r2SCAN+rVV10 run on Cs2KSb2Cl9 in P-3m1 finished: shear elastic modulus = 8 GPa, Young modulus = 20 GPa
r2SCAN+rVV10 run on Na2ZrSe3 in C2/m finished: shear elastic modulus = 28 GPa, Young modulus = 68 GPa
r2SCAN meta-GGA run on Gd3Pd2Tl3 in P-62m, No. 189 finished: shear elastic modulus = 30 GPa, Young modulus = 80 GPa
r2SCAN+rVV10 run on Mn2NbS6 in R-3, No. 148 finished: shear elastic modulus = 26 GPa, Young modulus = 63 GPa
r2SCAN meta-GGA run on Ge2La2Pd5 in P4/mmm, No. 123 finished: shear elastic modulus = 36 GPa, Young modulus = 97 GPa
r2SCAN+rVV10 run on Hf4CN3 in R-3m finished: shear elastic modulus = 185 GPa, Young modulus = 454 GPa
r2SCAN meta-GGA run on Ag2O11Ta4 in R-3c, No. 167 finished: shear elastic modulus = 46 GPa, Young modulus = 128 GPa
r2SCAN meta-GGA run on W10O29 in P2/m finished: shear elastic modulus = 73 GPa, Young modulus = 192 GPa
r2SCAN meta-GGA run on Ruddlesden–Popper LaNaO4Ti finished: shear elastic modulus = 55.2 GPa, Young modulus = 144 GPa
r2SCAN+rVV10 run on ordered Hg0.25Cd0.75S in I-42m, No. 121 finished: shear elastic modulus = 15 GPa, Young modulus = 42 GPa
DFT (PBEsol) run on In7ZrV8O32 in C2/m finished: shear elastic modulus = 40 GPa, Young modulus = 102 GPa
r2SCAN+rVV10 run on silicon triboride (SiB3) in Imma, No. 74 finished: shear elastic modulus = 139 GPa, Young modulus = 326 GPa
r2SCAN+D4 run on GeHfTe4 in Cmc21, No. 36 finished: shear elastic modulus = 19 GPa, Young modulus = 46 GPa
r2SCAN+rVV10 run on Se8SnTi4 in R-3m, No. 166 finished: shear elastic modulus = 29 GPa, Young modulus = 70 GPa
r2SCAN meta-GGA run on CaCdO8W2 in I-4, No. 82 finished: shear elastic modulus = 31 GPa, Young modulus = 84 GPa
r2SCAN meta-GGA run on Ge10Rh4Sc5 in P4/mbm, No. 127 finished: shear elastic modulus = 50 GPa, Young modulus = 131 GPa
DFT (PBEsol) run on ThCr2Si2-type Co2Si2Sr finished: shear elastic modulus = 69 GPa, Young modulus = 166 GPa
r2SCAN meta-GGA run on CaPd3 in Pm-3m, No. 221 finished: shear elastic modulus = 36 GPa, Young modulus = 97 GPa
r2SCAN meta-GGA run on AlBi2Ti4 in I4/mcm, No. 140 finished: shear elastic modulus = 51 GPa, Young modulus = 128 GPa
r2SCAN meta-GGA run on κ-Hf9Mo4S finished: shear elastic modulus = 34 GPa, Young modulus = 94 GPa
r2SCAN meta-GGA run on La2Ga4O9 in Pbam finished: shear elastic modulus = 54 GPa, Young modulus = 141 GPa
r2SCAN+rVV10 run on CuKTe2 in P4/nmm, No. 129 finished: shear elastic modulus = 14 GPa, Young modulus = 37 GPa
r2SCAN+rVV10 run on C15 Bi2Cs finished: shear elastic modulus = 13 GPa, Young modulus = 33 GPa
r2SCAN+rVV10 run on AgBi7Sb24Se48 in Cm, No. 8 finished: shear elastic modulus = 8 GPa, Young modulus = 21 GPa
r2SCAN meta-GGA run on Ca2MnO6Ta in P-1, No. 2 finished: shear elastic modulus = 87 GPa, Young modulus = 222 GPa
r2SCAN+rVV10 run on F5SbSr in Pbcm, No. 57 finished: shear elastic modulus = 22 GPa, Young modulus = 58 GPa
r2SCAN+rVV10 run on ordered ZnSe0.25S0.75 in R3m, No. 160 finished: shear elastic modulus = 34 GPa, Young modulus = 88 GPa
r2SCAN meta-GGA run on ErZn12 in I4/mmm finished: shear elastic modulus = 62 GPa, Young modulus = 154 GPa
r2SCAN meta-GGA run on Nb6GeSb in Pm-3 finished: shear elastic modulus = 68 GPa, Young modulus = 182 GPa
r2SCAN meta-GGA run on Al2GeN4Zn in I-42m, No. 121 finished: shear elastic modulus = 117 GPa, Young modulus = 294 GPa
r2SCAN meta-GGA run on β-lithium phosphate in Pmn21, No. 31 finished: shear elastic modulus = 46 GPa, Young modulus = 115 GPa
r2SCAN meta-GGA run on Ir7N16Zr in P1, No. 1 finished: shear elastic modulus = 157 GPa, Young modulus = 407 GPa